Computed values

PBEsol on HSE06 geometries gives the O–Ti complex (O_i–Ti_Si) in 4H-silicon carbide (polytype: 4H, site: Si (k), charge: +1, electron spin: 1/2, symmetry: ~Cs) a net spin on all the C atoms of 0.72 electrons, a net spin on all the O atoms of 0.06 electrons, a net spin on all the Si atoms of 0.09 electrons and a net spin on all the Ti atoms of 0.14 electrons.